Simulation summary

With a mean-field microkinetic model on r2SCAN+rVV10//rev-vdW-DF2 (worse than guessing on published processes), we obtain for thermal ALD of Ir on Ir(111) from Ir(cod)Cp, then chd (doses: 10 Pa for 2 s then 100 Pa for 10 s, with 5 s purges, chd: 1,3-cyclohexadiene, cod: 1,5-cyclooctadiene) (remark: this model missed its lab check; the model has no sink for the precursor's carbon, so any that stays limits growth; no growth of Ir; that may be false, as this functional puts deposition too far uphill) a net Ir gain per ALD cycle at a substrate temperature of 100 °C of 0.00 atoms/nm² and a net Ir gain per ALD cycle at a substrate temperature of 200 °C of 0.00 atoms/nm².